Computed values

- TaS2, Fe substituting for Ta in a sheet, 1 in 12: PBE (remark: doubtful: it includes the strain energy of another functional's geometry) substitution energy E$_{sub}$ 1.85 eV
- GaBe$_3$ (space group No. 187), neutral antisite Be on the Ga sublattice, supercell of 48 atoms: PBE electronic DOS in a window of about ±0.4 eV centered on the Fermi energy 0.220 states/eV per atom
- AgAuCd$_2$ (space group No. 225), Zn at the Au position, 12.5% Zn doping: AM05 electronic DOS in a window of about ±0.4 eV centered on the Fermi energy 0.241 states/eV per atom
- WTaN$_2$ (space group No. 187): PBE cell volume per atom 10.6 Å3/atom
- Nb$_4$As$_3$P (space group No. 8): r2SCAN shortest interatomic distance 2.544 Å
- B$_6$P$_4$SbAs (space group No. 21): GFN1-xTB (tight binding) cell volume per atom 12.8 Å3/atom
- CoFe (space group R-3m), (11-20) surface, 6.2 Å film: MACE-MPA-0 (machine-learned potential) surface formation energy 2.35 J m⁻²
- ZrW$_2$HfSi$_4$ (space group No. 6): PET-OMat-S (machine-learned potential) formation energy from the elements -0.39 eV/atom
- Zr2Pt2SiGe3 (space group Pm): PBE cell volume per atom 17.8 Å3/atom
- SnGeSi (space group No. 156): r2SCAN+D3(BJ) electronic DOS in a window of about ±0.4 eV centered on the Fermi energy 0.031 states/eV per atom
- VTaO$_5$ (space group No. 11), (0 1 0) face, 7.4 Å thin film: PBEsol surface formation energy 0.57 J m⁻²
- MgSiO3 (space group Imm2): B3LYP calculated maximum bandgap in the neighbourhood of the Fermi energy 6.665 eV, calculated energy gap between occupied and unoccupied states 6.665 eV [measured: MgSiO3 (enstatite, Pbca): band gap = 8.8 eV (300 K, normal-incidence specular reflectance)]